DFT results

A neutral O vacancy in Sr2CoRuO6 [P4/mbm] (O-rich) was studied in r2SCAN meta-GGA, where its formation energy E_f equals 1.98 eV.
A neutral vacant O site in BeAl₂O₄ [Fd-3m, No. 227] (O-rich chemical potentials) was studied in DFT (PBEsol), where its formation energy E_f equals 6.92 eV.
A neutral vacant O site in PbSc₄Hf₂O₁₂ [P-1, No. 2] (O-rich chemical potentials) was studied in r2SCAN meta-GGA, where its formation energy E_f equals 2.69 eV.
A neutral vacant S site in Hg₂Cd₃SeS₄ [I-4m2, No. 119] (S-rich chemical potentials) was studied in r2SCAN+rVV10, where its formation energy E_f equals 1.75 eV.